DFT results

| Crystal | Space group | Theory | max. Γ phonon freq. (computed cell) [1/cm] |
|---|---|---|---|
| Li₅Na₃S₄ | Pm | r2SCAN | 478.7 |